First-principles data

r2SCAN+rVV10 run on Ba3Sn2 in P4/mbm, (101) surface finished: surface formation energy = 0.61 J/m^2
Boltzmann equation in the hybrid HSE06 run on BaTe2O6 in Cmcm finished: HSE06 BTE fraction of phonon thermal conductivity arising from intermode tunneling at room temperature = 25.53 %, highest-to-lowest directional ratio of lattice thermal conductivity κl at room temperature obtained by solving the BTE with HSE06 = 5.29, lattice thermal conductivity along the least conductive direction at room temperature (BTE, HSE06) = 0.41 W/mK, HSE06 average phonon linewidth-to-frequency ratio at room temperature = 4.8 %, orientation-averaged phonon thermal conductivity at room temperature calculated with the HSE06 hybrid functional = 1.48 W/mK
r2SCAN+rVV10 run on monoclinic NaSbS₂ in C2/c, #15 finished: ρ = 3.67 g/cm³, E_hull (compound itself excluded from the hull) = -59 meV per atom, atomization energy per atom = 3.33 eV/atom [experimental value: NaSbS2 (β, NaCl type, high-temperature modification, Fm-3m): density = 3.6 g/cm³ (X-ray density)]
r2SCAN0 run on barium tantalum fluoride (BaTaF₇) in Pa3̄, #205 finished: high-frequency dielectric constant = 2.37, lowest zone-centre optical mode frequency = 42 1/cm, top of the phonon spectrum at Γ with the LO–TO correction applied = 673 1/cm
r²SCAN run on Cs2ZrO3 in Cmcm finished: ρ = 5.15 g/cm³, E_hull (compound itself excluded from the hull) = -70 meV per atom, atomization energy per atom = 5.26 eV/atom [experimental value: density = 5.2 g/cm³ (orthorhombic, theoretical (X-ray) density)]
r²SCAN run on W2Ir2PtB5 in Imm2 finished: average volume per atom = 10.8 Å³/atom
HSE06 with independent particles run on magnesium nickel oxide (Mg₃NiO₄) in Pm3̄m, #221 finished: Abbe number νd calculated with HSE06 bands = 42.8, HSE06 high-frequency dielectric constant in the independent-particle approximation = 3.25
r2SCANh run on ordered Mg₀.₅Cd₀.₅Se in P4̄m2, #115 finished: theoretical minimum direct band gap = 2.59 eV, bandgap calculated with spin–orbit coupling (SOC) = 2.47 eV, ρ = 4.46 g/cm³, E_hull (compound itself excluded from the hull) = 5 meV per atom
r²SCAN run on cadmium ruthenium oxide (Cd₂Ru₂O₇) in Fd3̄m, #227 finished: site magnetic moment (max.) = 1.34 μB, μ0M = 0.00 T, energy by which FM order is favored over the best competing order = -129 meV per magnetic atom
r²SCAN run on rubidium gold iodide (Rb₂AuI₄) in Pbam, #55 finished: bulk modulus B0 = 9 GPa
r2SCAN+rVV10 run on MgCu2-type BaRh₂ finished: magnetic moment = 0.17 μB/atom
r²SCAN run on yttrium rhodium gallium germanide (YRhGa₃Ge) in Cmcm, #63, (100) slab finished: E_vac − EF = 4.25 eV